crystal	symmetry	case	functional	remark	result
ZnMnF4 (010)	P21/c	4.8 Å film	HSE	not the ground state	ionisation energy 7.96 eV
W4NbTa3	Pmmm	substitutional Sc impurity at the Ta site (Sc_Ta) (site 1 of 2), 16.7% Sc	GGA-PBEsol	-	mean density of states in a window of roughly ±0.4 eV centred on EF 0.865 states/eV per atom